Simulation summary

[vdW-DF-C09] InGaAsBi (space group Cm): formation energy = -0.04 eV per atom
[HSE06@PBE] 4H-SnSe2 (space group P63mc, hexagonal): theoretical smallest direct gap = 1.345 eV; vs lab value: SnSe2 (CdI2 type, P-3m1): smallest direct gap = 1.62 eV (single crystal, 300 K, forbidden direct transitions, optical absorption edge)
[PBE+rVV10L] monoclinic W2S3Se (space group P2/m, monoclinic) (remark: doubtful: it includes the strain energy of another functional's geometry): ΔE relative to the Pmm2 configuration = -1.387 meV/atom
[mBJ] hexagonal GeSiC2 (space group P-6m2, hexagonal), at 2 GPa: theoretical smallest direct gap = 0.698 eV
[PBE+D4] rhombohedral In6GaSb2As5 (space group R3m, rhombohedral): cell volume per atom = 29.8 Å³/atom
[PET-MAD-S 1.6 (machine-learned potential)] tetragonal SnAlS2F (space group P4/mmm, tetragonal): bulk modulus = 97 GPa
[DFT-PBEsol] tetragonal HfZrGe2O8 (space group I-4, tetragonal), (001)-plane biaxial strain: +1.5%: unit cell dimension a = 4.933 angstrom, c-axis length = 10.38 angstrom, ρ = 7.141 g/cc, average nearest-neighbor distance ⟨dNN⟩ = 1.853 angstrom, shortest center-to-vertex distance in the Hf coordination polyhedron = 2.153 angstrom, distance from hafnium to the furthest atom in its first coordination sphere = 2.238 angstrom
[SevenNet-l3i5 (machine-learned potential)] CsCl-type AlRu, ε_[111] = -3%, uniaxial: strain energy per atom = 6.672 meV/atom, axial stress under uniaxial loading (tensile positive) = -5.712 GPa
[DFT-PBEsol] rhombohedral Li4AgCuBi2 (space group R3m, rhombohedral): theoretical bandgap energy = 0.00 eV
[DFT-PBE] tetragonal ZrWC2 (space group P4/mmm, tetragonal): density of states at the Fermi level = 0.371 states/eV per atom, average Fermi velocity = 7.323 10⁵ m/s
[DFT-r2SCAN] orthorhombic Hf3Ni2Si3 (space group Cmcm, orthorhombic), (001)-plane biaxial strain: -2%: near-Fermi-level density of states (DOS, window half-width ≈ 0.4 eV) = 0.465 states/eV per atom
[SevenNet-0 (machine-learned potential)] Mg2SnSiN4 (space group I-4): C44 = 111.6 GPa